According to r2SCAN+rVV10, a C atom (in C4H12HfN2; bonded to 3 H and N; one of 4 alike) of the adsorbed product of the step O-H* + O-Hf(NMe2)3* → (O)2Hf(NMe2)2* + HNMe2 (earlier: Hf(NMe2)4 binds at O-H and loses NMe2 as HNMe2) on amorphous InGaZnO4 with 6.9 OH per nm² (coverage 0.86 per nm²) (remark: one small patch, and a learned potential made the glass; the surface is metastable, as it has a lower form; the product may have lower forms) has a shortest bond length C-H of 1.09 Å, a longest bond length C-H of 1.10 Å, a bond length C-N of 1.45 Å and a height above the adsorbate-free surface's top heavy atom of 1.4 Å.